Cu (111), bare, reaction [C4H9S]* + RuCpEt(CO)2 → Et* + [C4H9S]Ru(C5H5)(CO)2 (RuCpEt(CO)2 = dicarbonyl(cyclopentadienyl)(ethyl)ruthenium) at a full inhibitor layer of butanethiol (bound by BuSH → C4H9S* + ½ H2; 6.1 per nm²), less one molecule per cell,, surface cell area 1.48 nm² / optB88-vdW//r2SCAN+rVV10 (remark: not checked against measurements; from a constrained structure, not a true saddle) / apparent activation energy relative to the separated reactants: 3.78 eV / activation barrier from the adsorbed state: 4.51 eV
bare Ru(0001), reaction [C4H9S]* + HfCp2Me2 → Me* + [C4H9S]Hf(C5H5)2Me (HfCp2Me2 = bis(cyclopentadienyl)dimethylhafnium) at a full inhibitor layer of butanethiol (bound by BuSH → C4H9S* + ½ H2; 5.7 per nm²), less one molecule per cell,, 1.57 nm² cell / rev-vdW-DF2//r2SCAN+rVV10 (remark: not checked against measurements; a higher saddle may lie on the way; from a constrained structure, not a true saddle) / apparent activation energy relative to the separated reactants: 2.62 eV / activation barrier from the adsorbed state: 3.23 eV
amorphous HfO₂ surface with an OH density of 6.7 nm⁻², reaction O-H* + HfCp(OMe)3 → O-Hf(C5H5)(OMe)2* + MeOH (HfCp(OMe)3 = (cyclopentadienyl)trimethoxohafnium) at a full inhibitor layer of (dimethylamino)trimethylsilane (bound by SiMe3(NMe2) + H* → SiC3H9* + C2H7N; 2.5 per nm²), surface cell area 1.19 nm² / HSE06-D3(BJ)//r2SCAN+rVV10 (remark: not checked against measurements; one patch of a glass that a learned potential made) / apparent activation energy relative to the separated reactants: 0.13 eV / activation barrier from the adsorbed state: 1.12 eV / inhibitor-induced shift in transition-state energy (inhibited minus uninhibited surface, each at its best site): 2.07 eV / E(adsorbed products) − E(separated reactants): -0.05 eV / reaction energy including product desorption, relative to the separated reactants: -0.14 eV
W (110), bare, reaction Ru(EtCp)2 → Ru(EtCp)* + EtCp* (Ru(EtCp)2 = bis(ethylcyclopentadienyl)ruthenium) at a full inhibitor layer of aniline (bound by aniline → C6H6N* + ½ H2; 2.7 per nm²), surface cell area 1.48 nm² / optB88-vdW//r2SCAN+rVV10 (remark: not checked against measurements; a structure isn't fully relaxed; from a constrained structure, not a true saddle) / apparent activation energy relative to the separated reactants: 4.12 eV / activation barrier from the adsorbed state: 5.29 eV / inhibitor-induced shift in transition-state energy (inhibited minus uninhibited surface, each at its best site): 6.88 eV
clean (100) surface of TiN, reaction Cu(dmap)2 → C10H23CuN2O2* + H* (by C-H scission, with the H going to the surface's N; Cu(dmap)2 = bis(1-dimethylamino-2-propoxo)copper), surface cell area 1.78 nm² / optB88-vdW//r2SCAN+rVV10 (remark: r2SCAN+rVV10 missed its lab check on barriers) / apparent activation energy relative to the separated reactants: -2.89 eV
amorphous SiO2 with 4.1 OH per nm², reaction O-H* + Mo(MeCp)(CO)2(NO) → O-Mo(CO)2(NO)* + MeCpH (Mo(MeCp)(CO)2(NO) = dicarbonyl(methylcyclopentadienyl)(nitrosyl)molybdenum) at a full inhibitor layer of bis(dimethylamino)dimethylsilane (bound by SiMe2(NMe2)2 + H* → SiC4H12N* + C2H7N; 2.1 per nm²), 1.45 nm² cell / ωB97M-V//r2SCAN+rVV10 (remark: not checked against measurements; from a constrained structure, not a true saddle; one patch of a glass that a learned potential made; the slab has a lower form) / apparent activation energy relative to the separated reactants: 0.95 eV / activation barrier from the adsorbed state: 1.80 eV / inhibitor-induced shift in transition-state energy (inhibited minus uninhibited surface, each at its best site): 0.22 eV